| Crystal | Space group | Case | Method | Remark | Ionization potential (IP) [eV] |
|---|---|---|---|---|---|
| (110) C8H10Cl2MnN4O2 surface | C2/c | top layer Cl, then half a plane of H and H, from the bulk band edges | r2SCAN+rVV10 | - | 5.50 |
| (013) Ag2MgInF7 weberite surface | - | top layer 2 F, then F, from the bulk band edges | DFT (r2SCAN) | - | 6.64 |
| strontium yttrium gallium telluride (Sr2YGaTe5) | Cmc21 | (010) slab, top layer half a plane of Te, then Te, from the bulk band edges | r2SCAN+rVV10 | - | 5.78 |
| (010) InSb(P2O7)2 surface | Pna21 | top layer O, then O and PO, from the bulk band edges | DFT (r2SCAN) | - | 10.25 |
| (100) PrMoO4Br surface | P-1 | top layer O, then O and Br, from the bulk band edges | hybrid DFT (HSE06) | 4f levels left out | 7.94 |
| strontium aluminum antimonide (Sr3AlSb3) | Cmce | (100) slab, top layer 2 Sr, then 2 Sb, from the bulk band edges | hybrid DFT (HSE06) | - | 3.87 |
| magnesium niobium oxide (Mg3Nb2O8) | C2/m | (111) slab, top layer half a plane of O, then half a plane of O and Mg, from the bulk band edges | hybrid DFT (HSE06) | - | 9.26 |
| (10-2) C14H10Li2O6 surface | P21/c | top layer H, then H and 2 C, from the bulk band edges | hybrid DFT (HSE06) | - | 5.55 |
| (001) MgHgSi2As4 surface | I-4 | top layer half a plane of HgSi, then 2 As, from the bulk band edges | DFT (r2SCAN) | - | 5.23 |
| cadmium gallium tin arsenide (CdGa2SnAs4) | I-42m | (110) slab, top layer half a plane of Ga2As2, then CdSnAs2, from the bulk band edges | r2SCAN+rVV10 | - | 4.56 |
| CuC5N2H5I | P-1 | (011) surface, ending in H over H and H, from the bulk band edges | r2SCAN+rVV10 | - | 4.49 |
| lithium magnesium ruthenium hydride (LiMg2RuH7) | P63/mmc | (0001) slab, top layer LiH, then 3 H, from the bulk band edges | DFT (r2SCAN) | - | 4.89 |
| barium indium phosphide (Ba3In2P4) | C2/c | (110) slab, top layer InP, then Ba, from the bulk band edges | r2SCAN+rVV10 | - | 3.74 |
| (001) IrP3O9 surface | P-1 | top layer half a plane of Ir, then O, from the bulk band edges | hybrid DFT (HSE06) | - | 6.82 |
| (10-2) As2S3O12 surface | P21/c | top layer O, then half a plane of O and O, from the bulk band edges | hybrid DFT (HSE06) | - | 9.62 |
| (001) K4Mo2O6S2·3H2O surface | C2/c | top layer OH, then K, from the bulk band edges | hybrid DFT (HSE06) | - | 6.71 |
| (112) Ag2HgGeS4 surface | I-42m | top layer S, then Ag2HgGe, from the bulk band edges | hybrid DFT (HSE06) | - | 7.27 |
| RbNdW2O8 | C2/c | (110) surface, ending in O over 2 O, from the bulk band edges | hybrid DFT (HSE06) | 4f levels left out | 8.27 |
| In2Sn3S7 | P21/m | (101) surface, ending in Sn over S, from the bulk band edges | DFT (r2SCAN) | - | 5.73 |
| (001) Ba3TaAs3O surface | Pnma | top layer Ba3As, then 2 As, from the bulk band edges | r2SCAN+rVV10 | - | 3.41 |
| KBiP2S6 | P21 | (100) surface, ending in S over S, from the bulk band edges | DFT (r2SCAN) | - | 6.30 |
| magnesium cadmium telluride (MgCdTe2) | Pmn21 | (010) slab, top layer CdTe, then CdTe, from the bulk band edges | r2SCAN+rVV10 | - | 5.77 |
| barium tungsten oxide (Ba2WO5) | Pnma | (101) slab, top layer 2 O, then Ba, from the bulk band edges | hybrid DFT (HSE06) | - | 5.66 |
| magnesium tungsten oxide (Mg3WO6) | R-3 | (11-20) slab, top layer O, then Mg, from the bulk band edges | hybrid DFT (HSE06) | - | 7.99 |